DFT results

- rhombohedral Ag3Ca4Sn (R-3m): r2SCAN meta-GGA ΔH_f -0.43 eV atom⁻¹
- Mg14HfAl (Amm2): r2SCAN meta-GGA absolute value of the nuclear quadrupole coupling constant of aluminum 10.2 MHz, highest nuclear quadrupole resonance frequency of aluminum 3.05 MHz
- orthorhombic Au8CaSn2 (Immm): r2SCAN meta-GGA ε_2^inter(0.5 eV) 83, ε_2^inter(0.75 eV) 74, ε_2^inter(1 eV) 52, ε_2^inter(1.25 eV) 41, ε_2^inter(1.5 eV) 29, ε_2^inter(2 eV) 18
- triclinic C4H8O2 (P-1): r2SCAN+rVV10 ΔH_f -0.42 eV atom⁻¹
- monoclinic Al2Cu4Sr3 (C2/m): r2SCAN meta-GGA elastic constant C11 80.0 GPa, elastic constant C12 18.7 GPa, elastic constant C13 26.2 GPa, elastic constant C22 118 GPa, elastic constant C23 32.7 GPa, elastic constant C33 52.0 GPa
- rhombohedral Ir2La4Te (R-3m): r2SCAN+rVV10 mean interband ε″ (800–2500 nm) 30
- trigonal NaO6PtPu (P-31c): r2SCAN meta-GGA effective density of states at the valence band edge at 300 K 4.3e+20 per cm³, separation of the two highest valence bands in the VBM spin channel 0.00 eV, energy distance to the opposite-spin VBM 0.03 eV
- MgAuGa (P-62m): r2SCAN meta-GGA ε_2^inter(3 eV) 16, ε_2^inter(5 eV) 3.7